Calculated properties

According to DFT-HSE06, Be_Ga-Fe_Ga in β-gallium sesquioxide (C2/m, No. 12) (charge -1, spin 5/2, on the Ga site with 4 O at a mean 1.84 Å and the Ga site with 6 O at a mean 2.00 Å, about C1 symmetry, nucleus: O with 2 Ga at 1.83 Å and 1 Fe at 1.97 Å, 1.97 Å from the atom with the most spin) has a principal ¹⁷O hyperfine value (smallest in size) of -12.8 MHz, a principal ¹⁷O hyperfine value (middle in size) of -15.1 MHz, a principal ¹⁷O hyperfine value (largest in size) of -20.2 MHz and a core-polarization part of the isotropic ¹⁷O hyperfine coupling of 2.44 MHz. According to DFT-HSE06, a Co_Hf center in hafnium zirconate (Pc, No. 7) (polar orthorhombic phase, Hf and Zr in alternate (001) planes, charge -1, spin 2, about C1 symmetry, nucleus: O with 1 Co at 1.86 Å, 1 Hf at 2.19 Å and 1 Zr at 2.23 Å, 1.86 Å from the atom with the most spin) has a principal ¹⁷O hyperfine value (smallest in size) of -11.8 MHz, a principal ¹⁷O hyperfine value (middle in size) of -18.4 MHz, a principal ¹⁷O hyperfine value (largest in size) of -23.5 MHz and a core-polarization part of the isotropic ¹⁷O hyperfine coupling of 9.36 MHz. According to DFT-HSE06, Cu_Zn-S_O in wurtzite zinc monoxide (P6_3mc, No. 186) (charge +2, spin 1/2, about C1 symmetry, nucleus: O with 1 Cu at 1.82 Å and 3 Zn at 1.97 to 2.03 Å, 1.82 Å from the atom with the most spin, mean of 2 alike) has a principal ¹⁷O hyperfine value (smallest in size) of -4.20 MHz, a principal ¹⁷O hyperfine value (middle in size) of -4.74 MHz, a principal ¹⁷O hyperfine value (largest in size) of -49.0 MHz and a core-polarization part of the isotropic ¹⁷O hyperfine coupling of 11.8 MHz. According to DFT-HSE06, a Ti_Zr center in monoclinic zirconium(IV) oxide (charge -1, spin 1/2, about C1 symmetry, nucleus: O with 1 Ti at 2.03 Å and 2 Zr at 2.04 to 2.11 Å, 2.03 Å from the atom with the most spin) has a principal ¹⁷O hyperfine value (smallest in size) of 0.89 MHz, a principal ¹⁷O hyperfine value (middle in size) of 5.46 MHz, a principal ¹⁷O hyperfine value (largest in size) of 7.11 MHz and a core-polarization part of the isotropic ¹⁷O hyperfine coupling of -0.21 MHz. At the DFT-HSE06 level, Ga on Al's site next to N on O's site in alpha-Al2O3 (R-3c) (charge +2, spin 1/2, about C1 symmetry, nucleus: O with 4 Al at 1.84 to 2.01 Å, 2.41 Å from the atom with the most spin) shows a principal ¹⁷O hyperfine value (smallest in size) of -0.71 MHz, a principal ¹⁷O hyperfine value (middle in size) of -0.78 MHz, a principal ¹⁷O hyperfine value (largest in size) of -41.8 MHz and a core-polarization part of the isotropic ¹⁷O hyperfine coupling of 11.0 MHz. According to DFT-HSE06, Sn_Hf-Sn_Hf in m-hafnium(IV) oxide (charge -1, spin 1/2, about C1 symmetry, nucleus: O with 3 Hf at 2.14 to 2.19 Å and 1 Sn at 2.30 Å, 2.3 Å from the atom with the most spin) (remark: this charge is never the stable one) has a principal ¹⁷O hyperfine value (smallest in size) of -96.1 MHz, a principal ¹⁷O hyperfine value (middle in size) of -96.5 MHz, a principal ¹⁷O hyperfine value (largest in size) of -136 MHz and a core-polarization part of the isotropic ¹⁷O hyperfine coupling of 9.56 MHz. At the DFT-HSE06 level, Ga_Si-Li_i in α-quartz silicon(IV) oxide (charge +1, spin 1/2, about C1 symmetry, nucleus: O with 1 Si at 1.70 Å and 1 Ga at 1.93 Å, with the most spin) (remark: HSE06, which gave the structure, may spread the hole too far) shows a principal ¹⁷O hyperfine value (smallest in size) of 75.2 MHz, a principal ¹⁷O hyperfine value (middle in size) of 76.7 MHz, a principal ¹⁷O hyperfine value (largest in size) of -304 MHz and a core-polarization part of the isotropic ¹⁷O hyperfine coupling of 106 MHz. At the DFT-HSE06 level, Sc on Ge's site in rutile GeO2 (P42/mnm) (charge 0, spin 1/2, about Cs symmetry, nucleus: O with 2 Ge at 1.95 to 1.97 Å and 1 Sc at 2.16 Å, with the most spin) shows a principal ¹⁷O hyperfine value (smallest in size) of 66.5 MHz, a principal ¹⁷O hyperfine value (middle in size) of 69.1 MHz, a principal ¹⁷O hyperfine value (largest in size) of -290 MHz and a core-polarization part of the isotropic ¹⁷O hyperfine coupling of 102 MHz. According to DFT-HSE06, Al_Mg-H_i in rock-salt magnesium monoxide (charge +1, spin 1/2, about Cs symmetry, nucleus: O with 1 H at 1.97 Å and 6 Mg at 2.06 to 2.18 Å, 1.97 Å from the atom with the most spin) (remark: this charge is never the stable one) has a principal ¹⁷O hyperfine value (smallest in size) of -52.0 MHz, a principal ¹⁷O hyperfine value (middle in size) of -52.0 MHz, a principal ¹⁷O hyperfine value (largest in size) of -102 MHz and a core-polarization part of the isotropic ¹⁷O hyperfine coupling of 13.0 MHz. At the DFT-HSE06 level, Al_In-N_O in cubic diindium trioxide (charge 0, spin 1/2, on the In site with 6 O at a mean 2.18 Å, about C1 symmetry, nucleus: O with 4 In at 2.16 to 2.21 Å, 2.86 Å from the atom with the most spin) shows a principal ¹⁷O hyperfine value (smallest in size) of -3.93 MHz, a principal ¹⁷O hyperfine value (middle in size) of -4.27 MHz, a principal ¹⁷O hyperfine value (largest in size) of -21.4 MHz and a core-polarization part of the isotropic ¹⁷O hyperfine coupling of 4.61 MHz. At the DFT-HSE06 level, Hf_La-Hf_La in hexagonal lanthanum sesquioxide (charge -1, spin 1/2, about C1 symmetry, nucleus: O with 4 La at 2.32 to 2.39 Å, 4.5 Å from the atom with the most spin) (remark: this charge is never the stable one; the cell is far too small for this state) shows a principal ¹⁷O hyperfine value (smallest in size) of 1.20 MHz, a principal ¹⁷O hyperfine value (middle in size) of 1.31 MHz, a principal ¹⁷O hyperfine value (largest in size) of -9.73 MHz and a core-polarization part of the isotropic ¹⁷O hyperfine coupling of 2.60 MHz. At the DFT-HSE06 level, La_Hf-H_i in hafnon (hafnium(IV) silicate) (charge +2, spin 1, about C1 symmetry, nucleus: O with 1 Si at 1.65 Å and 1 Hf at 2.09 Å, with the most spin) (remark: the defect's images may have set the spin's place) shows a principal ¹⁷O hyperfine value (smallest in size) of 15.9 MHz, a principal ¹⁷O hyperfine value (middle in size) of 16.4 MHz, a principal ¹⁷O hyperfine value (largest in size) of -120 MHz and a core-polarization part of the isotropic ¹⁷O hyperfine coupling of 38.4 MHz.